At the r2SCAN level, ScMgS2 (R-3m) shows a lowest q = 0 optical phonon frequency ν_opt (minus sign if imaginary) of 203.0 cm⁻¹, a phonon-induced electrical resistivity parallel to the basal plane at 300 K of 27.51 micro-ohm cm, a ρc (phonon-limited, 300 K) of 59.51 micro-ohm cm, a total EPC strength λ of 0.367 and an electronic mean free path at T = 300 K of 4.930 nm.
At the r2SCAN level, ordered Cd0.75Hg0.25S0.5Te0.5 (P3m1) (remark: doubtful: the gap is so narrow that the bands may be crossed or inverted) shows a calculated VBM–CBM gap of 0.11 eV.
At the evGW0@r2SCAN level, ordered Sn0.25Si0.75 (P-4m2) (+3% uniaxial strain along [100], other dimensions held) shows a calculated VBM–CBM gap of 0.74 eV.
At the r2SCAN level, AlGaS3 (Cc) shows a mean atomic volume of 21.9 Å3/atom.
At the PET-OMat-S (machine-learned potential) level, NiCoTe4 (P2_1/c) shows a mean atomic volume of 21.4 Å3/atom.
According to Stillinger-Weber (force field), ordered Cd0.25Hg0.25Zn0.5Te (Cm) has a Voigt–Reuss–Hill shear modulus of 18.59 GPa, a VRH Young's modulus of 49.38 GPa, a Poisson's ratio (Voigt–Reuss–Hill average) of 0.328, a longitudinal sound speed in the polycrystalline material of 3.370 km/s, an aggregate shear-wave velocity VS of 1.705 km/s and a Debye temperature from elastic constants of 181.2 K.
At the PBEsol level, Zn4SSe3 (P3m1) (-0.5% biaxial strain in the (0001) plane) shows a static dielectric constant of 9.7.
According to PBEsol, PbMg2H6 (P4/mmm) has a lowest q = 0 optical phonon frequency ν_opt (minus sign if imaginary) of -143.4 cm⁻¹, an average high-frequency dielectric constant of 6.053, a static refractive index n(0) averaged over directions of 2.460 and a refractive index difference ne − no of -0.488.
At the HSE06 level, Pd2Mg3Ca2 (C2/m) (+2% biaxial strain in the (001) plane) shows an average DOS within approximately ±0.2 eV of the Fermi level of 0.415 states/eV per atom, an E_strained − E_unstrained of 3.591 meV per atom and a mean in-plane stress (negative in compression) of 1.277 GPa.
At the PBEsol level, CuFeN (P4/nmm) (at 8 GPa) (remark: without LO-TO splitting) shows a highest-frequency Γ mode without LO–TO splitting of 541 cm⁻¹.
At the LDA level, Hg3Mg3S4Se2 (P3m1) (remark: doubtful: it includes the strain energy of another functional's geometry) shows a ΔHf of -0.82 eV atom⁻¹.
At the r2SCAN+D3(BJ) level, TeSe2 (C2/m) (+1% uniaxial strain along [001]) shows a lattice constant a of 7.952 Å, a lattice constant b of 3.935 Å, a c of 5.387 Å, a density ρ of 5.629 g/cm³, a mean nearest-neighbour (NN) spacing of 2.549 Å and a min. Se–1NN distance of 2.402 Å.
According to HSE06, ordered Si0.5Sn0.25Ge0.25 (Fmm2) has a calculated VBM–CBM gap of 0.32 eV.
According to LDA, PdPtNi2Te8 (C2/m) (remark: doubtful: it includes the strain energy of another functional's geometry) has a ΔHf of -0.27 eV atom⁻¹.
According to MS-PBEl, GaTa2B (Cm) has a mean atomic volume of 14.8 Å3/atom.
According to RS-DDH, rhombohedral perovskite potassium niobium oxide has a calculated VBM–CBM gap of 3.92 eV.
According to rVV10, PtHf2Se3Te3 (Cm) (-3% uniaxial strain along [010]) has an E_strained − E_unstrained of 7.074 meV per atom and a σ_uniaxial (tensile > 0) of -2.740 GPa.
At the r2SCAN level, AgAu (R-3m) shows a mean atomic volume of 17.4 Å3/atom.
According to PBEsol, ordered In0.75Ga0.25P0.25Sb0.75 (Pm) (+1.5% shear strain between [001] and [010]) has a lowest q = 0 optical phonon frequency ν_opt (minus sign if imaginary) of 25.64 cm⁻¹.
According to r2SCAN, LaNa2SbTe4 (P2/m) (remark: without LO-TO splitting) has a highest-frequency Γ mode without LO–TO splitting of 162 cm⁻¹.
At the PBEsol level, VZr2N (Immm) shows an average DOS within approximately ±0.2 eV of the Fermi level of 0.890 states/eV per atom, a mean Fermi velocity ⟨vF⟩ of 2.282 10⁵ m/s, a Voigt–Reuss–Hill shear modulus of 68.35 GPa, a VRH Young's modulus of 179.4 GPa, a direction-averaged ωp of 3.226 eV and a (ρλ)_avg over directions of 12.99 10⁻¹⁶ Ω m².
According to SCAN, AlCuTi (Immm) has an average DOS within approximately ±0.2 eV of the Fermi level of 0.883 states/eV per atom.
At the PBEsol level, CuRh3Ir (Cm) shows an aggregate shear-wave velocity VS of 3.171 km/s and a Debye temperature from elastic constants of 444.8 K.
According to optB88-vdW, IrTlTe2 (P-3m1) has a Debye temperature from elastic constants of 167.0 K.
According to r2SCAN+D4, ordered AlP0.4As0.6 (I-4m2) has a mean atomic volume of 21.7 Å3/atom.
At the PET-OMat-S+D3(BJ) (machine-learned potential) level, InSeS2 (P1) shows a mean atomic volume of 25.4 Å3/atom.
According to vdW-DF3-opt1, Sn2SrRb2Se4 (C2/m) has a ΔHf of -1.14 eV atom⁻¹.
According to HSE06, ordered NaIn0.5Ga0.5Se2 (I-4) (at 1.5 GPa) has a lowest q = 0 optical phonon frequency ν_opt (minus sign if imaginary) of 52.84 cm⁻¹.
At the r2SCAN level, GaIr2Sc (Fm-3m) (+2% biaxial strain in the (110) plane) (remark: without LO-TO splitting) shows a highest-frequency Γ mode without LO–TO splitting of 289 cm⁻¹.
According to r2SCAN, ordered CsCd0.5Zn0.5F3 (Fm-3m) has a CBM effective mass of 0.43 m_0.
According to MACE-MPA-0 (machine-learned potential), Co3KCs2Se6 (C2/m) (-2.4% biaxial strain in the (100) plane) (remark: without LO-TO splitting) has a highest-frequency Γ mode without LO–TO splitting of 247 cm⁻¹.
At the LDA level, AuCuLa2 (R-3m) (on the lattice of La2PtAu) shows an average DOS within approximately ±0.2 eV of the Fermi level of 1.767 states/eV per atom and a mean Fermi velocity ⟨vF⟩ of 1.899 10⁵ m/s.